First-principles data

TPSS predicts that ordered Nb3Al0.5In0.5 in Pm-3 (remark: doubtful: the cell and its end members may not have kept one structure) has a mixing energy relative to Nb3Al and Nb3In in the Pm-3n structure of 2.235 meV per atom.